Computed values

crystal & system & functional & remark & ⁶⁷Zn quadrupolar coupling constant C_Q [MHz] \\
\hline
amorphous indium zinc oxide with an atomic In:Zn ratio of 1:2 & Zn atom (bonded to 4 O; 3.16 Å from the defect) at an O vacancy (charge +2; the missing O was bonded to 2 In and 2 Zn; nearest metals Zn at 2.3 Å, Zn at 2.3 Å, In at 2.7 Å, In at 3.0 Å and Zn at 3.0 Å) & LAK on r2SCAN geometries & such values missed their lab check; a learned potential made the glass & 21.2 \\
amorphous indium zinc oxide with an atomic In:Zn ratio of 1:1 & Zn atom (bonded to 4 O; 3.75 Å from the defect) at an O vacancy (charge +2; the missing O was bonded to 4 In; nearest metals In at 2.2 Å, In at 2.3 Å, In at 2.4 Å, In at 2.8 Å and Zn at 3.2 Å) & LAK on r2SCAN geometries & such values missed their lab check; a learned potential made the glass & 18.5 \\